First-principles data

low-density a-InGaZnO₄ model with ρ = 5.24 g·cm⁻³, O atom (neighbours Ga at 1.80 Å (which has 3 O), Zn at 1.93 Å (4 O), Zn at 1.95 Å (4 O); 2.88 Å from the defect) at an O vacancy holding two H (charge 0; as two H on metals; the missing O was bonded to 2 Ga and 1 Zn; nearest metals Ga at 1.7 Å, Ga at 1.9 Å, Zn at 3.4 Å, In at 3.9 Å and Ga at 4.1 Å) | r²SCAN ΔSCF (remark: not checked against measurements; a learned potential made the glass) | core-level O 1s binding-energy shift (relative to its element's mean in the defect-free film): -0.32 eV